Computed values

AlNi$_{2}$W [#225], at a pressure of 4 GPa by PBEsol => density of electronic states g(E) within roughly 0.2 eV on either side of the Fermi level 0.637 states/eV per atom